Al2Ga3ScN6 (space group No. 8), carbon dopant on a nitrogen site (next to 2 Ga and 2 Sc), 16.7% C doping; r²SCAN; unit-cell edge length a 11.92 Å; lattice parameter b 3.155 Å; unit-cell edge length c 7.779 Å; mean dopant–neighbour distance over the 4 closest atoms 2.060 Å; atomic volume change ΔΩ/Ω0 2.043 %
WMoS2Te2 (space group No. 187), with -0.75% equibiaxial strain parallel to (0001) in the ordered crystal's frame; PBE+D3(BJ); unit-cell edge length a 3.283 Å; unit-cell edge length c 13.02 Å
SnCuO2 (space group No. 107); PBEsol; unit-cell edge length a 3.811 Å; unit-cell edge length c 8.461 Å; mass per unit volume 5.791 g cm⁻³; average nearest-neighbour interatomic distance 2.040 Å; shortest interatomic distance 1.995 Å
AlSb (space group No. 166); r2SCAN+D3(BJ); unit-cell edge length a 3.336 Å; unit-cell edge length c 28.84 Å; mass per unit volume 5.332 g cm⁻³; average nearest-neighbour interatomic distance 2.793 Å; average layer-to-layer distance 9.614 Å [measured: AlSb (F-43m): density = 4.26 g/cm³ (300 K)]
Ge3N4 (space group No. 220), oxygen dopant on a nitrogen site, 6.25% O doping; PBEsol; unit-cell edge length a 6.848 Å; mean dopant–neighbour distance over the 3 closest atoms 1.932 Å; atomic volume change ΔΩ/Ω0 1.790 %
SiC (space group R-3m); PBE; unit-cell edge length a 3.097 Å; unit-cell edge length c 16.02 Å
GeSi5N8 (space group No. 82); LDA; unit-cell edge length a 6.468 Å; unit-cell edge length c 6.514 Å
ZrO2 (space group No. 137), niobium dopant on a zirconium site, 1-in-8 replacement; r²SCAN; unit-cell edge length a 3.600 Å; unit-cell edge length c 5.197 Å; mean dopant–neighbour distance over the 4 closest atoms 2.005 Å; atomic volume change ΔΩ/Ω0 -0.724 %
ScSbSeTe2, 2D form; PBE; unit-cell edge length a 4.104 Å; lattice parameter b 7.216 Å; average nearest-neighbour interatomic distance 2.862 Å; out-of-plane distance between the outermost atoms 7.028 Å; mean separation ⟨d⟩ between scandium and its 6 closest neighbors 2.893 Å
MoW2S4Se2, 2D form; r²SCAN; unit-cell edge length a 3.230 Å; lattice parameter b 16.76 Å; average nearest-neighbour interatomic distance 2.431 Å; out-of-plane distance between the outermost atoms 3.357 Å; mean separation ⟨d⟩ between sulfur and its 3 closest neighbors 2.411 Å
ZrTiN2 (space group R-3m), W substituting for Ti, 1 in 7; PBE; unit-cell edge length a 3.143 Å; unit-cell edge length c 15.29 Å; mean dopant–neighbour distance over the 6 closest atoms 2.199 Å; atomic volume change ΔΩ/Ω0 0.124 %
InGa3Se2S2 (space group P3m1); PBE+D3(BJ); unit-cell edge length a 3.750 Å; unit-cell edge length c 15.82 Å
InSc2N3 (space group No. 139); PBE; unit-cell edge length a 3.230 Å; unit-cell edge length c 13.82 Å
HgCdBr4, 2D form; PBE; unit-cell edge length a 4.095 Å; lattice parameter b 7.113 Å; average nearest-neighbour interatomic distance 2.834 Å; out-of-plane distance between the outermost atoms 3.172 Å; mean separation ⟨d⟩ between cadmium and its 6 closest neighbors 2.828 Å
InAlAsSb (space group R3m), Se substituting for As, 25% Se; PBE; unit-cell edge length a 3.931 Å; unit-cell edge length c 21.62 Å; mean dopant–neighbour distance over the 6 closest atoms 2.851 Å; atomic volume change ΔΩ/Ω0 0.952 %
Sn2GeSiO8 (space group No. 47); PBE; unit-cell edge length a 3.035 Å; lattice parameter b 6.424 Å; unit-cell edge length c 6.579 Å